Q: What does ωB97M-V/C-PCM//B3LYP-D4 give for the aqueous oxidation of the Ga-P bond of Ga(OH)2(H2O)-PH2 (a cluster model of GaP) by H2O2 (2 further explicit waters, etchant at 1 mol/L, multistep oxidation) (remark: this method missed its lab check; probably too high, as this functional overestimates saddles with a long O-O bond; includes the metal's uptake of water; the metal may hold too few waters)?
A: The ΔG of TS3 relative to separated reactants (P–O formation, Ga–P and O–O scission, H transfer, 25 °C) is 76.8 kJ mol⁻¹.

Q: What does PBE0-D3(BJ)/SMD//B3LYP-D4 give for the aqueous cleavage of the Si-O bond of Si(CH3)(OH)2-OSiH3 (a cluster model of a low-k organosilicate) by HF (2 further explicit waters, etchant at 1 mol/L, associative path) (remark: this method missed its lab check; in ωB97M-V/SMD it lies below a neighboring minimum, so is no barrier from that side)?
A: The free energy of the third transition state (Si-O bond breaking) with respect to the isolated reactants at 25 °C is 50.3 kJ mol⁻¹.

Task: estimate the ωB97M-V/C-PCM//B3LYP-D4 result for the aqueous cleavage of the Al-As bond of AlCl2(H2O)-AsH2 (a cluster model of AlAs) by HCl (3 further explicit waters, etchant at 1 mol/L, its parts already together, a path on which the metal first binds the new group) (remark: this method missed its lab check; the vibrations don't confirm a saddle; includes the metal's uptake of water; the metal may hold too few waters).
Answer: free energy of the third transition state (Al-As bond breaking) with respect to the isolated reactants at 25 °C -75.3 kJ mol⁻¹

Q: What does LC-ωPBE-D3(BJ)/SMD//B3LYP-D4 give for Si(OSiH₃)₂(SiH₃)-H + OH⁻ + N(CH₃)₄⁺ (aq), Si-H bond cleavage (Si native oxide cluster model) (3 further explicit waters, etchant at 1 mol/L, its parts already together, associative path) (remark: this method missed its lab check; in ωB97M-V/SMD it lies below a neighboring minimum, so is no barrier from that side)?
A: The relative Gibbs energy of the third transition state (hydrogen transfer, 25 °C, separated reactants = 0) is 7.5 kJ mol⁻¹.

Q: What does PBE0-D3(BJ)/SMD//B3LYP-D4 give for the aqueous cleavage of the Si-P bond of SiH2(OH)-PH2 (a cluster model of phosphorus-doped silicon) by HF with H3O⁺ (3 further explicit waters, etchant at 1 mol/L, its parts already together, associative path) (remark: this method missed its lab check; no saddle was found, so a constrained structure stands in for it; in ωB97M-V/SMD it lies below a neighboring minimum, so is no barrier from that side)?
A: The G_rel of the 3rd TS (Si-O bond-forming step, T = 25 °C, zero at separated reactants) is 14.6 kJ mol⁻¹.

Task: estimate the r²SCAN-D4/SMD//B3LYP-D4 result for the combined attack of HF and H₃O⁺ on a Si(GeH₃)₂(OH)-GeH₃ cluster representing SiGe with Si–Ge bond rupture in aqueous medium (3 further explicit waters, etchant at 1 mol/L, its parts already together, associative path) (remark: this method missed its lab check; in ωB97M-V/SMD it lies below a neighboring minimum, so is no barrier from that side).
Answer: free energy of the third transition state (2 hydrogen transfers) relative to the isolated reactants at 25 °C 74.1 kJ mol⁻¹

Q: What does ωB97M-V/SMD//B3LYP-D4 give for the oxidation by aqueous H₂O₂ plus NH₃ of the Si-Si back bond of Si(OH)-Si at a corner of an H-capped Si10 cluster ((111) model) (3 further explicit waters, etchant at 1 mol/L, its parts already together, multistep oxidation) (remark: this method missed its lab check; no saddle was found, so a constrained structure stands in for it)?
A: The Gibbs energy of the third transition state relative to the separated reactants (Si-O forms, O-O breaks and H transfer, 25 °C) is 59.3 kJ/mol.

Q: What does PBE0-D3(BJ)/SMD//B3LYP-D4 give for the reaction SiF₃-OZr(OH)₃ + H₃PO₄ (aqueous Si–O cleavage, Zr silicate cluster model) (3 further explicit waters, etchant at 1 mol/L, associative path) (remark: this method missed its lab check; no saddle was found, so a constrained structure stands in for it; includes the metal's uptake of water; the metal may hold too few waters; forms with a further bridge, which can be much lower, were left out)?
A: The free energy of the third transition state (Si-O bond breaking) with respect to the isolated reactants at 25 °C is 14.4 kJ mol⁻¹.

Q: What does LC-ωPBE-D3(BJ)/SMD//B3LYP-D4 give for Si-Ge bond breaking by H2O in the water-solvated SiF₃-Ge(SiH₃)₃ cluster model of SiGe (3 further explicit waters, in pure water, associative path) (remark: this method missed its lab check; in ωB97M-V/SMD it lies below a neighboring minimum, so is no barrier from that side)?
A: The relative Gibbs energy of the third transition state (hydrogen transfer, 25 °C, separated reactants = 0) is 46.4 kJ mol⁻¹.

Q: What does ωB97M-V/C-PCM//B3LYP-D4 give for Si-N bond breaking by H2O in the water-solvated SiF₃-NHBH₂ cluster model of SiBN (3 further explicit waters, in pure water, associative path) (remark: this method missed its lab check; in ωB97M-V/SMD it lies below a neighboring minimum, so is no barrier from that side)?
A: The free energy of the third transition state (Si-N bond breaking) with respect to the isolated reactants at 25 °C is 16.5 kJ mol⁻¹.

Task: estimate the ωB97M-V/SMD//B3LYP-D4 result for the aqueous cleavage of the Si-N bond of Si(OSi(OH)3)(OH)2-NHSiH3 (a cluster model of nitride with silica on it) by OH⁻ with N(CH3)4⁺ (3 further explicit waters, etchant at 1 mol/L, its parts already together, associative path) (remark: this method missed its lab check; in ωB97M-V/SMD it lies below a neighboring minimum, so is no barrier from that side).
Answer: free energy of the third transition state (Si-N bond breaking) with respect to the isolated reactants at 25 °C -6.1 kJ mol⁻¹

Q: What does ωB97M-V/SMD//B3LYP-D4 give for the aqueous cleavage of the Si-N bond of SiF3-NHSiH3 (a cluster model of silicon nitride) by OH⁻ (4 further explicit waters, etchant at 1 mol/L, associative path) (remark: this method missed its lab check; in ωB97M-V/SMD it lies below a neighboring minimum, so is no barrier from that side)?
A: The relative Gibbs energy of the third transition state (hydrogen transfer, 25 °C, separated reactants = 0) is -25.3 kJ mol⁻¹ and the ΔG(isolated reactants → Si–N cleavage TS4) at 25 °C is -42.9 kJ mol⁻¹.

Task: estimate the LC-ωPBE-D3(BJ)/SMD//B3LYP-D4 result for the aqueous reaction Si(NH₂)₂(OH)-NHSiH₃ + F⁻ (Si–N cleavage, SiN_x cluster model) (2 further explicit waters, etchant at 1 mol/L, associative path) (remark: this method missed its lab check; in ωB97M-V/SMD it lies below a neighboring minimum, so is no barrier from that side).
Answer: Gibbs free energy of TS3 (Si-N bond cleavage and H transfer) relative to the separated reactants at 25 °C 68.1 kJ mol⁻¹

Task: estimate the ωB97M-V/C-PCM//B3LYP-D4 result for Si-Si scission by HF(aq) (Si model cluster: Si(OH)₃-Si(SiH₃)₃) (3 further explicit waters, etchant at 1 mol/L, associative path) (remark: this method missed its lab check; in ωB97M-V/SMD it lies below a neighboring minimum, so is no barrier from that side).
Answer: relative Gibbs energy of the third transition state (hydrogen transfer, 25 °C, separated reactants = 0) 32.0 kJ mol⁻¹

Q: What does ωB97M-V/SMD//B3LYP-D4 give for the aqueous cleavage of the Si-N bond of Si(NHSiH3)(NH2)2-NH2 (a cluster model of silicon nitride) by two HF (3 further explicit waters, etchant at 1 mol/L, its parts already together, associative path) (remark: this method missed its lab check)?
A: The Gibbs energy at 25 °C of the third activated complex (formation of the Si–O bond and transfer of hydrogen) taking the separated reactants as zero is -38.9 kJ mol⁻¹, the Gibbs free energy of the fourth intermediate (adduct) relative to the separated reactants at 25 °C is -64.8 kJ mol⁻¹, the ΔG for forming the fifth intermediate, an adduct, from the separate reactants at 25 °C is -57.2 kJ mol⁻¹, the relative Gibbs energy of TS4 (hydrogen transfer, 25 °C, separated reactants taken as zero) is -46.9 kJ mol⁻¹, the G(Int6, adduct) − G(separated reactants) at 25 °C is -119.4 kJ mol⁻¹ and the relative Gibbs energy of transition state 5 (Si–N scission, 25 °C, separated reactants = 0) is -85.8 kJ mol⁻¹.

Q: What does ωB97M-V/SMD//B3LYP-D4 give for the SiF₃-Si(SiH₃)(GeH₃)₂/HF₂⁻ etch reaction (SiGe cluster model, Si-Si bond breaking, aqueous) (3 further explicit waters, etchant at 1 mol/L, associative path) (remark: this method missed its lab check; the vibrations don't confirm a saddle)?
A: The ΔG_TS3 relative to the separated reactants, Si-Si cleavage, 25 °C is 15.9 kJ mol⁻¹.

Task: estimate the r²SCAN-D4/SMD//B3LYP-D4 result for rupture of the Si-N bond of Si(NHSiH₃)₂(OH)-NHSiH₃ (cluster model of silicon nitride) in aqueous solution by the anion HO₂⁻ with its O-O bond kept (3 further explicit waters, etchant at 1 mol/L, associative path) (remark: this method missed its lab check; in ωB97M-V/SMD it lies below a neighboring minimum, so is no barrier from that side).
Answer: free energy of the third transition state (Si-N bond breaking) with respect to the isolated reactants at 25 °C 22.6 kJ mol⁻¹

Task: estimate the ωB97M-V/C-PCM//B3LYP-D4 result for the aqueous cleavage of the Si-N bond of Si(NH2)2F-NHSiH3 (a cluster model of silicon nitride) by OH⁻ (6 further explicit waters, etchant at 1 mol/L, associative path) (remark: this method missed its lab check; in ωB97M-V/SMD it lies below a neighboring minimum, so is no barrier from that side).
Answer: Gibbs free energy of TS3 (Si-N bond cleavage and H transfer) relative to the separated reactants at 25 °C 24.9 kJ mol⁻¹

Task: estimate the LC-ωPBE-D3(BJ)/SMD//B3LYP-D4 result for the aqueous cleavage of the Si-N bond of Si(NH2)2(OH)-NHSiH3 (a cluster model of silicon nitride) by NH2OH (by its O) (3 further explicit waters, etchant at 1 mol/L, associative path) (remark: this method missed its lab check; in ωB97M-V/SMD it lies below a neighboring minimum, so is no barrier from that side).
Answer: relative Gibbs energy of the third transition state (hydrogen transfer, 25 °C, separated reactants = 0) 40.3 kJ mol⁻¹

Task: estimate the ωB97M-V/C-PCM//B3LYP-D4 result for Si-N bond breaking by H2O (H₃PO₄-assisted, aqueous, Si3N4 cluster model Si(NH₂)(OH)₂-NH₂) (3 further explicit waters, etchant at 1 mol/L, associative path) (remark: this method missed its lab check).
Answer: free energy of the third transition state (Si-N bond breaking) with respect to the isolated reactants at 25 °C -36.0 kJ mol⁻¹

Task: estimate the ωB97M-V/SMD//B3LYP-D4 result for the reaction in which H₂O₂ in water oxidizes the germanium–silicon bond of the SiGe model cluster Ge(SiH₃)₂(OH)-SiH₃ (3 further explicit waters, etchant at 1 mol/L, multistep oxidation) (remark: this method missed its lab check; no saddle was found, so a constrained structure stands in for it).
Answer: free energy of the third transition state (Ge-Si bond breaking) with respect to the isolated reactants at 25 °C 53.0 kJ mol⁻¹

Q: What does ωB97M-V/C-PCM//B3LYP-D4 give for aqueous-phase Si-N cleavage by HF + HCl in Si(NHSiH₃)₂(NH₂)-NHSiH₃ (SiN cluster model) (3 further explicit waters, etchant at 1 mol/L, its parts already together, associative path) (remark: this method missed its lab check)?
A: The free energy of the third transition state (Si-N bond breaking) with respect to the isolated reactants at 25 °C is -55.5 kJ mol⁻¹ and the ΔG_PC relative to isolated reactants (T = 25 °C) is -119.4 kJ mol⁻¹.

Task: estimate the LC-ωPBE-D3(BJ)/SMD//B3LYP-D4 result for silicon nitride Si-N scission by OH⁻ with N(CH₃)₄⁺ (aqueous, cluster model Si(NH₂)F₂-NHSiH₃) (3 further explicit waters, etchant at 1 mol/L, its parts already together, associative path) (remark: this method missed its lab check; in ωB97M-V/SMD it lies below a neighboring minimum, so is no barrier from that side).
Answer: Gibbs free energy of TS3 (Si-N bond cleavage and H transfer) relative to the separated reactants at 25 °C 5.1 kJ mol⁻¹

Q: What does PBE0-D3(BJ)/SMD//B3LYP-D4 give for Si-O bond breaking by H2O in the water-solvated SiF₃-OSi(OH)₃ cluster model of SiO₂ (1 further explicit water, in pure water, associative path) (remark: this method missed its lab check; the vibrations don't confirm a saddle)?
A: The relative Gibbs energy of the third transition state (hydrogen transfer, 25 °C, separated reactants = 0) is 49.9 kJ mol⁻¹.

Q: What does DLPNO-CCSD(T)/CBS//B3LYP-D4 plus ωB97M-V/SMD solvation give for the aqueous cleavage of the Si-Si bond of SiH3-SiH3 (a cluster model of silicon) by F⁻ (1 further explicit water, etchant at 1 mol/L, associative path) (remark: this method missed its lab check; no saddle was found, so a constrained structure stands in for it; with so few waters the separated reactants lie too high, so the etchant seems too reactive)?
A: The G_rel of the 3rd TS (Si-O bond-forming step, T = 25 °C, zero at separated reactants) is 48.9 kJ mol⁻¹.

Task: estimate the PBE0-D3(BJ)/SMD//B3LYP-D4 result for the aqueous cleavage of the Si-Si bond of Si(OH)-Si at a corner of a ten-atom cage cut from silicon and capped with H, as on a (111) face (a cluster model of silicon) by water (helped by H3PO4) (3 further explicit waters, etchant at 1 mol/L, associative path) (remark: this method missed its lab check; in ωB97M-V/SMD it lies below a neighboring minimum, so is no barrier from that side).
Answer: free energy of the third transition state (2 hydrogen transfers) relative to the isolated reactants at 25 °C 92.4 kJ mol⁻¹

Q: What does LC-ωPBE-D3(BJ)/SMD//B3LYP-D4 give for In-O bond breaking in In(OH)₂(H₂O)-OZn(OH)(H₂O)₂ by aqueous HF₂⁻, as a cluster model of an oxide of In, Ga, Zn or Sn (IGZO, ITO and the like) (3 further explicit waters, etchant at 1 mol/L, a path on which the metal first binds the new group) (remark: this method missed its lab check; includes the metal's uptake of water; the metal may hold too few waters; forms with a further bridge, which can be much lower, were left out)?
A: The free energy of the third transition state (2 hydrogen transfers) relative to the isolated reactants at 25 °C is -15.9 kJ mol⁻¹.

Task: estimate the LC-ωPBE-D3(BJ)/SMD//B3LYP-D4 result for the cleavage of the Si–N bond by aqueous OH⁻ in the SiF₃-N(CH₃)SiH₃ cluster model of SiCN (3 further explicit waters, etchant at 1 mol/L, associative path) (remark: this method missed its lab check; in ωB97M-V/SMD it lies below a neighboring minimum, so is no barrier from that side).
Answer: relative Gibbs energy of the third transition state (hydrogen transfer, 25 °C, separated reactants = 0) -28.1 kJ mol⁻¹ and ΔG(isolated reactants → Si–N cleavage TS4) at 25 °C -42.6 kJ mol⁻¹

Task: estimate the PBE0-D3(BJ)/SMD//B3LYP-D4 result for the breaking of the Ga-As bond in a cluster model of GaAs, Ga(OH)₂(H₂O)-AsH₂, on reaction with HF in the aqueous phase (no further explicit waters, etchant at 1 mol/L, a path on which the metal first binds the new group) (remark: this method missed its lab check; in ωB97M-V/SMD it lies below a neighboring minimum, so is no barrier from that side; the vibrations don't confirm a saddle; includes the metal's uptake of water; the metal may hold too few waters).
Answer: free energy of the third transition state (Ga-As bond breaking) with respect to the isolated reactants at 25 °C -6.7 kJ mol⁻¹

Task: estimate the PBE0-D3(BJ)/SMD//B3LYP-D4 result for the aqueous cleavage of the Si-Si bond of SiH(OSiH3)2-SiH3 (a cluster model of silicon's native oxide) by water (helped by NH3) (3 further explicit waters, etchant at 1 mol/L, associative path) (remark: this method missed its lab check; in ωB97M-V/SMD it lies below a neighboring minimum, so is no barrier from that side).
Answer: relative Gibbs energy of the third transition state (hydrogen transfer, 25 °C, separated reactants = 0) 13.9 kJ mol⁻¹

Q: What does ωB97M-V/SMD//B3LYP-D4 give for acid attack by aqueous H₃O⁺ on the silicon nitride model cluster Si(NH₂)₂(OH)-NHSiH₃ with hydrolysis of its Si–N bond (6 further explicit waters, etchant at 1 mol/L, associative path) (remark: this method missed its lab check; in ωB97M-V/SMD it lies below a neighboring minimum, so is no barrier from that side)?
A: The free energy of the third transition state (2 hydrogen transfers) relative to the isolated reactants at 25 °C is -18.9 kJ mol⁻¹ and the relative Gibbs energy of TS4 (2 H transfers, 25 °C, separated reactants taken as zero) is -24.5 kJ mol⁻¹.